r²SCAN+rVV10 predicts that the reaction Mo(PhEt)2 → Mo(PhEt)* + PhEt* (Mo(PhEt)2 = bis(ethylbenzene)molybdenum) at a full inhibitor layer of acetylacetone (enol) (bound by Hacac → C5H7O2* + ½ H2; 3.4 per nm²), less one molecule per cell, on pristine (100) surface of TiN (1.78 nm² cell) (remark: not checked against measurements; from a constrained structure, not a true saddle) has a ΔE_TS (vs. separated reactants) of 4.69 eV and a change in transition-state energy on inhibition, inhibited minus uninhibited, most favourable site on each surface of 4.72 eV.

r²SCAN+rVV10 predicts that the reaction GaMe3 → GaMe2* + Me* (GaMe3 = trimethylgallium) at a full inhibitor layer of (dimethylamino)trimethylsilane (bound by SiMe3(NMe2) → SiC5H14N* + ½ H2; 2.0 per nm²), less one molecule per cell, on clean Mo(110) surface (1.54 nm² cell) (remark: not checked against measurements; from a constrained structure, not a true saddle; the true top may be higher) has a ΔE_TS (vs. separated reactants) of -1.58 eV and an activation barrier from the adsorbed state of 0.38 eV.

HSE06-D3(BJ)//r²SCAN+rVV10 predicts that the reaction O-[C3H9Si]* + MoO2Cl2 → O-MoO2Cl* + [C3H9Si]Cl at a full inhibitor layer of (dimethylamino)trimethylsilane (bound by SiMe3(NMe2) + H* → SiC3H9* + C2H7N; 2.8 per nm²), less one molecule per cell, on amorphous SiO2 with 4.1 OH/nm² (1.45 nm² cell) (remark: not checked against measurements; one patch of a glass that a learned potential made; the slab has a lower form) has a ΔE_TS (vs. separated reactants) of 0.96 eV, an activation barrier from the adsorbed state of 1.53 eV, an energy change of reaction from isolated reactants to adsorbed products of -0.45 eV and a reaction energy including product desorption, relative to the separated reactants of 0.23 eV.

PBE0-D3(BJ) on r²SCAN+rVV10 geometries gives the reaction Si-CH3 + H2S → Si-SH + CH4 of one molecule with one Si-CH3 bond in organosilicate glass (SiCOH) with two methyl groups to three Si (modelled as Si27C18O45H54) (at one 1.84 Å bond picked for a low transition state, with the attacked Si bonded to 3 O and 1 C, and the leaving C to 3 H and 1 Si at angles of 109°, 112° and 112° to the bond) (remark: barely checked against measurements; the glass is a bond-switching model; probably about 0.2 eV too low, to judge by coupled cluster on molecules) a relative TS energy ΔE_TS (w.r.t. the gas-phase reactant and guest-free glass) of 2.06 eV and a barrier height from the molecule's lowest-energy configuration adjacent to the bond of 2.33 eV.